Simulation summary

[HSE06] wurtzite AlN in P63mc, vanadium (V, which isn't a vacancy) on Al's site, charge -1, spin 3/2, about C1 symmetry, nucleus: Al with 4 N at 1.83 to 1.91 Å, 3.11 Å from the atom with the most spin (remark: the isotropic part lacks core polarization): ²⁷Al Fermi contact coupling A_iso = 6.09 MHz, b(²⁷Al) = (A_∥ − A_iso)/2 = -0.52 MHz
[HSE06] V_O + 2 H near the a-SiO2/a-InGaZnO4 interface, at a depth of 0.7 Å in amorphous InGaZnO4 from interface 2 (remark: one site in one model; includes a wider rearrangement of the stack; an unsure charge correction; a lower structure may be missing; the passivant doesn't stay bonded at the defect; not checked against measurements): binding energy relative to 2 separated H interstitials 4.1 Å deep in amorphous SiO2 (positive for binding), with the Fermi level at the a-InGaZnO4 VBM = 1.68 eV, binding energy (positive if bound) relative to 2 separate atoms of interstitial H 4.1 Å into the amorphous SiO2, Fermi level at the CBM of amorphous InGaZnO4 = 1.68 eV